First-principles data

At the HLE17 level, BeZnTeS in Cm, #8 shows an effective mass of electrons of 0.36 mₑ.

At the r2SCAN+rVV10 level, InSbGeTe₄ in R3m, #160 shows an a-axis lattice constant of 4.252 Å, a cell parameter along the c axis of 40.66 Å, a ρ of 6.412 g cm⁻³, an avg. NN distance rNN of 2.944 Å, a smallest first-neighbour distance of antimony of 2.981 Å and a maximum distance from Sb to its first-shell neighbors of 3.199 Å. Measurements on InSbGeTe4 (trigonal) find a density of 6.4722 g/cm³ (X-ray density from lattice parameters).

At the r2SCAN level, NaHClBr in Cm, #8 (under biaxial strain of -0.75% in the (100) plane) shows a volume per atom of 25.7 Å³/atom.

At the r2SCAN level, LaY₂Ga in Pmm2, #25 (remark: doubtful: it relaxed to a cell whose proportions differ from the given one's by over 8%) shows a volume per atom of 28.7 Å³/atom.

According to r2SCAN, Cu₂ZnSiS₄ in Pmn2₁, #31 has an E_form of -0.70 eV atom⁻¹.

At the B1WC level, BeNa₂SnS₄ in I4̄, #82 shows a calculated lowest direct bandgap of 3.417 eV.

At the PET-MAD-S 1.6 (machine-learned potential) level, MgCdZn₂O₄ in R3m, #160 shows a volume per atom of 12.8 Å³/atom.

According to r2SCAN, Sn₂GeSi₂ in R3̄m, #166 (under biaxial strain of -1.6% in the (0001) plane) has a lowest zone-center optical phonon frequency (negative if imaginary) of 33.07 cm^-1.

At the MACE-MPA-0 (machine-learned potential) level, Ag₂Cu₅Al in I4/mmm, #139 shows a lowest zone-center optical phonon frequency (negative if imaginary) of 58.63 cm^-1.

According to PBEsol, K₃Ta₂AsO₉ in P3̄m1, #164 has an incompressibility of 194 GPa.

At the r2SCAN level, CaAg₂Ga₃ in P6/mmm, #191 shows an E_form of -0.27 eV atom⁻¹.

At the PBEsol level, ZnCd3Zr4Bi4 in I4mm shows a lowest zone-center optical phonon frequency (negative if imaginary) of 55.00 cm^-1.